{"compound": "TiHg", "system": "(101) thin film, ~14 Å thick", "method": "PBEsol", "remark": "doubtful", "theoretical E_gap [eV]": 0.00}
{"compound": "MgPbSe2", "space_group": "C2/m, No. 12", "system": "S substituting for Se (next to 3 Mg and 3 Pb), 1 out of 16", "method": "r²SCAN", "a [Å]": 13.60, "lattice parameter b [Å]": 4.102, "lattice parameter c [Å]": 7.312, "⟨d_NN⟩ (dopant site, 6-fold coordination) [Å]": 2.818, "lattice volume change on a per-atom basis [%]": -0.202}
{"compound": "Ta3NbPt12", "space_group": "Fmm2, No. 42", "method": "N12", "remark": "doubtful: it includes the strain energy of another functional's geometry", "formation enthalpy [eV per atom]": -0.68}
{"compound": "TaCu2Al", "space_group": "P4mm", "system": "neutral Al vacancy, 32-atom cell, from the pure elements", "method": "PET-MAD-S 1.6 (machine-learned potential)", "defect formation enthalpy ΔH_f [eV]": 2.47}
{"compound": "InMnF3", "space_group": "C2/m, No. 12", "system": "(1 0 0) facet, film 10.8 angstroms in thickness", "method": "HSE06", "remark": "not the ground state", "surface energy σ [J/m2]": 0.18}
{"compound": "La4YSe5", "space_group": "I4/mmm, No. 139", "system": "(1 1 0) facet, film 8.9 angstroms in thickness", "method": "r²SCAN+rVV10", "E_vac − E_F [eV]": 2.26}
{"compound": "TaNb2Mo3", "space_group": "Amm2, No. 38", "method": "r²SCAN+SOC", "remark": "doubtful: it includes the strain energy of another functional's geometry", "formation enthalpy [eV per atom]": -0.10}
{"compound": "powellite (CaMoO4)", "system": "Lu substituting for Mo, doped with 25% lutetium", "method": "mBJ", "total magnetic moment per cell [Bohr magnetons]": 3, "largest local magnetic moment (spin contribution) [Bohr magnetons]": 0.755}
{"compound": "GaAl4N5", "space_group": "I4/m, No. 87", "system": "(1 1 0) facet, film 9.1 angstroms in thickness", "method": "HSE06", "surface energy σ [J/m2]": 2.17}
{"compound": "GaAl2P3", "space_group": "Cc, No. 9", "method": "HSE06", "volume [A^3/atom]": 20.4}
{"compound": "Au2SiTe4", "system": "(101) thin film, thickness ≈ 10 Å, indices referred to the ordered cell, S substituted for the outermost Te", "method": "HSE06", "E_vac − E_F [eV]": 5.58}
{"compound": "Sn4PSe3", "space_group": "I4/mmm, No. 139", "system": "(1 0 0) facet, film 11.6 angstroms in thickness", "method": "HSE06", "E_vac − E_F [eV]": 4.36}
{"compound": "CaScS2", "space_group": "R-3m, No. 166", "system": "Mg substituting for Ca, 1 out of 7", "method": "rev-vdW-DF2", "D(E) averaged from about 0.4 eV below to about 0.4 eV above E_F [states/eV per atom]": 0.440}
{"compound": "PtCoCu2Al4", "space_group": "I4/mmm", "method": "MS-PBEl", "remark": "doubtful: it includes the strain energy of another functional's geometry", "formation enthalpy [eV per atom]": -0.54}
{"compound": "NbMoSn4", "space_group": "I4/mcm", "method": "OFR2", "D(E) averaged from about 0.4 eV below to about 0.4 eV above E_F [states/eV per atom]": 0.597}
{"compound": "BaSiP2O8", "space_group": "C2/m, No. 12", "system": "As substituting for P, 1 out of 8", "method": "HSE06", "theoretical width of the largest electronic gap close to E_F [eV]": 6.927, "theoretical E_gap (HOMO-LUMO) [eV]": 6.927}